Simulation summary

ωB97X-D3(BJ) predicts that gaseous Cu(acac)(py)⁻ (doublet, anion of: (acetylacetonato)(pyridine)copper) has a shortest central atom–ligand distance d(Cu–O) of 1.932 Å, a longest Cu(center)–O(ligand) distance of 2.283 Å, a distance between Cu and N of 1.895 Å, a smallest angle subtended at copper by its nitrogen and oxygen neighbours of 108 deg, a widest N–Cu–O angle of 163 deg and an O–Cu–O angle of 88 deg.